1. adatom of silicon on the L12 Ni3Si(100) surface terminated by both nickel and silicon, as-cleaved surface cell kept, top atoms shifted to the lowest minimum found: RPBE (remark: not checked against measurements; uses lower magnetic states in which it wasn't relaxed) effective formation energy (against the bulk, stoichiometric crystal at 300 °C) 1.24 eV